compound & space group & method & volume [Å³ per atom] \\
\hline
KThPt2Sb2 & P-3m1, trigonal & r2SCAN+rVV10 & 27.4 \\
Li8Cu5O10 & Cm, monoclinic & r2SCAN & 9.7 \\
LaIrIn & Pnma & r2SCAN & 23.2 \\
CuAuAl & C2/m, monoclinic & r2SCAN & 15.6 \\
C5H13ClN2O & P21, monoclinic & r2SCAN+rVV10 & 8.4 \\
YPt9Ga2 & P4/mmm & r2SCAN & 15.7 \\
Mg2RuGa & P63/mmc, hexagonal & r2SCAN & 17.5 \\
Sr6MgPd & Amm2, orthorhombic & r2SCAN & 45.3 \\